According to DFT (r2SCAN), a Ga atom (bonded to 4 O at 1.83 to 1.86 Å) in a-InGaZnO4 (low density, 5.53 g/cc) (melt-quench model no. 1, without defects) (remark: such values missed their lab check; a learned potential made the glass) has a C_Q(⁷¹Ga) of 12.6 MHz and a η (EFG) of 0.26.